Calculated properties

## CrMo$_{3}$C$_{2}$N$_{2}$(11$\bar{2}$0) [P$\bar{3}$m1], 4.2 Å thick film
LDA results
remark: doubtful: it includes the strain energy of another functional's geometry
surface energy σ: 3.57 J/m²

## layered LiMoO2 [R-3m], (11-20) surface, 8.3 Å film
LDA results
remark: doubtful: it includes the strain energy of another functional's geometry
surface energy σ: 2.21 J/m²